Computed values

Sn3SiS6 (R3, no. 146) by AK13 → electron band mass 1.15 mₑ
Al2In3P4As (Imm2, no. 44) by r2SCAN → electron band mass 0.16 mₑ
Pd2Ge2S4TeSe (Cm, no. 8) by HSE06 → electron band mass 0.37 mₑ
Ga2SeTe2 (Cc, no. 9) by r2SCAN → electron band mass 0.31 mₑ
PtSn2S4Se2 (Cm, no. 8), 2D sheet, layer count 1 by HISS (remark: doubtful) → electron band mass 0.75 mₑ
Au2Rb2SeTe (Amm2, no. 38) by LDA → electron band mass 0.53 mₑ
ZnSnO3 (Pnma) by r2SCAN → electron band mass 0.21 mₑ
Sn2CdBeP4 (I-4, no. 82) by HSE06 (remark: doubtful) → electron band mass 0.25 mₑ
HfAl2MgO6 (R3, no. 146) by r2SCAN → electron band mass 0.86 mₑ
Mo3W2S5Se5 (Cm, no. 8) by rVV10 (remark: doubtful) → electron band mass 0.69 mₑ
PH4Br (P4/nmm) by GLLB-SC → electron band mass 0.50 mₑ
RhLiRb2Br6 (P-3m1, no. 164) by r2SCAN → electron band mass 1.10 mₑ